Simulation summary

r2SCAN+rVV10 with HSE06 band edges predicts that interstitial nickel in cubic ZnTe (F4̄3m) (remark: a lower state may be missing; such peaks were too low in GaN) has an emission peak if radiative (electron capture at charge +1) of 1.44 eV.

r2SCAN with HSE06 band edges predicts that a substitutional gold impurity at the silicon site in 4H-SiC (on the 2b site with 4 C neighbours at a mean 1.89 Å) (remark: such peaks were too low in GaN) has an emission peak if radiative (hole capture at charge -1) of 1.52 eV.

r2SCAN with HSE06 band edges + a polaron self-interaction correction predicts that interstitial sodium in monoclinic ZrO₂ (P2₁/c) (remark: a lower state may be missing; such peaks were too low in GaN) has an emission peak if radiative (hole capture at charge 0) of 3.92 eV.

r2SCAN with HSE06 band edges predicts that a substitutional magnesium impurity at the boron site in c-BP (remark: such peaks were too low in GaN; this method missed its lab check on levels) has an emission peak if radiative (electron capture at charge 0) of 1.07 eV.

r2SCAN+rVV10 with HSE06 band edges gives interstitial manganese in h-BN (remark: a lower state may be missing; such peaks were too low in GaN) an emission peak if radiative (hole capture at charge 0) of 2.75 eV.

r2SCAN with HSE06 band edges + a polaron self-interaction correction gives a substitutional magnesium impurity at the hafnium site in orthorhombic HfZrO₄ (Cmmm) (remark: such peaks were too low in GaN) an emission peak if radiative (electron capture at charge -1) of 2.88 eV.

r2SCAN with HSE06 band edges + a polaron self-interaction correction predicts that a substitutional strontium impurity at the aluminum site in alpha-Al₂O₃ (remark: such peaks were too low in GaN; this method missed its lab check on levels) has an emission peak if radiative (electron capture at charge 0) of 4.42 eV.